Within DFT (r2SCAN), PtPd3Fe4 (I4/mmm) (no spin) is found to have a mean density of states in a window of roughly ±0.4 eV centred on EF of 1.972 states/eV per atom.

the Nb-W-Mo compound Nb₄WMo₃ (I4/mmm) (ordered I4/mmm structure with 50% unlike-atom pairs) was studied in DFT (r2SCAN), where its mean density of states in a window of roughly ±0.4 eV centred on EF equals 0.683 states/eV per atom and its energy per atom referenced to the P4/mmm atomic arrangement equals 0.773 meV atom⁻¹.

LaCuSb₂O₇Cl (P4/mmm) (external pressure of 12 GPa) was studied in revTPSS, where its mean density of states in a window of roughly ±0.4 eV centred on EF equals 0.143 states/eV per atom, its spin polarization near the Fermi level equals -35.19 % and its largest atomic spin magnetic moment equals 0.637 μB.

Within DFT (LDA), Cd₅SnSe₄Te₂ (Pmm2) (cell parameters taken from Hg₅SnSe₄Te₂) is found to have a mean density of states in a window of roughly ±0.4 eV centred on EF of 0.334 states/eV per atom.

Within MS2, In6P3NSb2 (P3m1) is found to have a mean density of states in a window of roughly ±0.4 eV centred on EF of 0.098 states/eV per atom.

Within PBEsol+SOC, the V-Pt-Al compound VPt₂Al₄ (R3̄m) (remark: not the ground state) is found to have a mean density of states in a window of roughly ±0.4 eV centred on EF of 0.498 states/eV per atom, a largest atomic spin magnetic moment of 1.964 μB and a largest magnitude of the atomic orbital moment μL of 0.016 μB.

VSb₃Se₈ (R3̄m) was studied in vdW-DF2, where its mean density of states in a window of roughly ±0.4 eV centred on EF equals 0.630 states/eV per atom, its spin polarization near the Fermi level equals 9.78 % and its largest atomic spin magnetic moment equals 1.062 μB.

W2Ru4IrPt (C2) (Amm2 order) was studied in DFT (r2SCAN), where its mean density of states in a window of roughly ±0.4 eV centred on EF equals 0.504 states/eV per atom.

GeSi₁₀C₅ (P3m1) (external pressure of 16 GPa) was studied in GFN1-xTB (tight binding), where its mean density of states in a window of roughly ±0.4 eV centred on EF equals 0.269 states/eV per atom.

Within DFT (r2SCAN), the Ta-Mn-Ni-Rh compound TaMnNiRh (I4̄m2) (uniaxial strain ε = -0.75% along [001]) is found to have a mean density of states in a window of roughly ±0.4 eV centred on EF of 0.712 states/eV per atom and a largest atomic spin magnetic moment of 3.293 μB.

Within rSCAN, cobalt nickel silicide (CoNi₃Si₄) (Pmc2₁) ((001) biaxial strain, ε = -1.5%) is found to have a mean density of states in a window of roughly ±0.4 eV centred on EF of 0.264 states/eV per atom.

Nb₄Ge₂BC (P312) was studied in DFT-PBEsol, where its mean density of states in a window of roughly ±0.4 eV centred on EF equals 0.410 states/eV per atom.